rev-vdW-DF2 gives Pb3Si3C4Ge2 [P3m1] (uniaxially strained by -1% along [1-100]) a mean transverse strain of 0.233 %.